Sr4SiAs4 in P-43n / r2SCAN+rVV10 / bulk elastic modulus 49 GPa
orthorhombic germania in Pbcn, no. 60, (100) facet / r²SCAN / surface formation energy 1.3 J/m²
tetragonal Tl<sub>5</sub>IBr<sub>8</sub> in I-4, no. 82 / DD-RSH-CAM with spin-orbit coupling / theoretical band-gap energy 1.8 eV
HfNb14O33 in P-4m2 / r²SCAN / magnetic moment per atom 0.0 Bohr magnetons per atom
cubic Ra<sub>4</sub>Al<sub>6</sub>O<sub>13</sub> (radium aluminum oxide) in I-43m, no. 217, temperature: 300 / Boltzmann equation in PET-MAD, on a structure that the potential relaxed and DFT didn't / average κ<sub>L</sub> at 300 K (MLIP, BTE) 1.72 W/m-K / highest principal lattice thermal conductivity at 300 K from the Peierls–Boltzmann equation with a machine-learned force field 1.72 W/m-K / phonon thermal conductivity κ<sub>ph</sub> in the direction where it is lowest, from the Boltzmann equation with an ML potential at 300 K 1.72 W/m-K / anisotropy factor κ<sub>lat</sub>(max)/κ<sub>lat</sub>(min) at T = 300 K from the BTE with MLIP force constants 1.00 / orientation-averaged phonon thermal conductivity at 300 K excluding phonon-isotope scattering (BTE with MLIP force constants) 1.72 W/m-K / average fractional linewidth Γ/ω at T = 300 K from the phonon BTE with an ML potential 3.48 %
orthorhombic MnGaN<sub>2</sub> (manganese gallium nitride) in Pna2<sub>1</sub>, no. 33 / r²SCAN / magnetic moment per atom 0.0 Bohr magnetons per atom
tetragonal Be<sub>3</sub>SiAs<sub>2</sub>Se<sub>2</sub> in P-4m2, no. 115 / r²SCAN / lattice thermal conductivity along the a axis at 300 K from the Boltzmann transport equation with r2SCAN 90.18 W/m-K / lattice thermal cond. κ<sub>latt</sub> ∥ b (T = 300 K, r2SCAN, Boltzmann eq.) 90.18 W/m-K / c-axis κ<sub>lat</sub> at 300 K from first-principles Boltzmann transport (r²SCAN) 47.55 W/m-K / r2SCAN BTE mean free path Λ<sub>50</sub> at 50% thermal conductivity accumulation at 300 K 153.7 nm / isotope-pure κ<sub>ph</sub> at T = 300 K, averaged over directions (BTE, r2SCAN) 107.60 W/m-K / τ<sub>4ph</sub>⁻¹/τ<sub>tot</sub>⁻¹ for heat-carrying modes (r2SCAN-BTE, T = 300 K) 8.2 %
tetragonal Cu<sub>2</sub>MgGeTe<sub>4</sub> in I-42m, no. 121 / r²SCAN / shear elastic modulus 22 GPa / tensile modulus 57 GPa
WC-type vanadium nitride in P-6m2, no. 187 / r2SCAN, Reuss's bound at 300 K / B<sub>R</sub> (300 K, r2SCAN) 341.5 GPa; vs measured: VN (B1, Fm-3m): bulk modulus 268 GPa (film on MgO substrate, may not reflect bulk value)
triclinic Li<sub>2</sub>PdSc<sub>4</sub>Si<sub>8</sub>O<sub>24</sub> in P-1, no. 2 / r²SCAN / enthalpy of formation -3.0 eV/atom
monoclinic Ca-Rh compound Ca<sub>3</sub>Rh in C2/m, no. 12 / vdW-DF-cx / enthalpy of formation -0.2 eV/atom
monoclinic RbInSb<sub>2</sub>As<sub>2</sub> in C2, no. 5, temperature: 300 / Boltzmann equation in PET-MAD, on a structure that the potential relaxed and DFT didn't / average κ<sub>L</sub> at 300 K (MLIP, BTE) 1.34 W/m-K / highest principal lattice thermal conductivity at 300 K from the Peierls–Boltzmann equation with a machine-learned force field 2.26 W/m-K / phonon thermal conductivity κ<sub>ph</sub> in the direction where it is lowest, from the Boltzmann equation with an ML potential at 300 K 0.56 W/m-K / anisotropy factor κ<sub>lat</sub>(max)/κ<sub>lat</sub>(min) at T = 300 K from the BTE with MLIP force constants 4.02 / orientation-averaged phonon thermal conductivity at 300 K excluding phonon-isotope scattering (BTE with MLIP force constants) 1.35 W/m-K / average fractional linewidth Γ/ω at T = 300 K from the phonon BTE with an ML potential 1.68 %
cubic NiAlGe (nickel aluminum germanide) in F-43m, no. 216 / r²SCAN / V/N 15 A^3/atom
orthorhombic NaSrLaZn<sub>3</sub>O<sub>6</sub> in P2<sub>1</sub>2<sub>1</sub>2<sub>1</sub>, no. 19, temperature: 300 / r²SCAN / c-axis κ<sub>lat</sub> at 300 K from first-principles Boltzmann transport (r²SCAN) 1.96 W/m-K
BaRuGe3 in I4mm, (001) surface / r²SCAN / surface formation energy 0.9 J/m²
rhombohedral Cu<sub>3</sub>Ag<sub>3</sub>Sn<sub>4</sub>Si<sub>6</sub>P<sub>12</sub> in R3m, no. 160 / HSE06 / V/N 19 A^3/atom
rhombohedral lanthanum iodide in R-3c, no. 167 / r²SCAN / enthalpy of formation -1.7 eV/atom; vs measured: LaI3 (Cmcm): formation enthalpy -656.9 kJ/mol (298 K)
Nb<sub>4</sub>SiC<sub>3</sub> MAX phase, spin-orbit: if heavy / r²SCAN / logarithmically averaged phonon energy ħω_log 24.9 meV / r2SCAN London penetration depth λ<sub>L</sub> in the clean limit, including any SOC correction 63 nm / clean-limit coherence length (r2SCAN, with any SOC correction) 31 nm / spread of the SC gap Δ(k) over the FS (r2SCAN, incl. any SOC correction) 22 % / λ⟨ω²⟩ (r2SCAN, with any SOC correction) 1106 meV²
tetragonal Ni-Ga-Al compound Ni<sub>2</sub>GaAl<sub>2</sub> in I4mm, no. 107 / r²SCAN / phonon-limited resistivity at 300 K along the most conductive direction (r2SCAN, with any spin-orbit correction) 11.87 uOhm cm
BaHfS3 in Pnma, temperature: 600, bands: hse06, carriers: electrons, doping: 19 / perturbation theory (r2SCAN) / high-frequency dielectric constant used as input to AMSET 7.7
cubic CuIn<sub>2</sub>S<sub>4</sub> (copper indium sulfide) in Fd-3m, no. 227, spin-orbit: if heavy / r²SCAN / logarithmic moment ω<sub>log</sub> of the Eliashberg spectral function at the r2SCAN level, after any spin-orbit correction 15.7 meV / λ⟨ω²⟩ (r2SCAN, with any SOC correction) 88 meV²
rhombohedral KNaTaWO<sub>6</sub> in R3m, no. 160 / PBEsol / ρ 7.16 g/cm³ / D(E<sub>F</sub>) 0.15 per eV per atom
Rh3Ge2 in Cmcm / PBEsol / ρ 10.48 g/cm³ / E<sub>compound</sub> − E<sub>competing</sub> phases 39 meV per atom / D(E<sub>F</sub>) 0.59 per eV per atom
orthorhombic La<sub>2</sub>NiTe<sub>6</sub> (lanthanum nickel telluride) in Amm2, no. 38, wavelength: 633, thickness: 10 / r²SCAN / color coordinate b* 4 / chroma C* 8 / flat-surface solar absorptance 50 % / visible light transmittance of a film 10 nm thick 55 % / hyperbolic bandwidth 1.16 eV / difference in reflectivity between polarization directions at a wavelength of 633 nm 23 points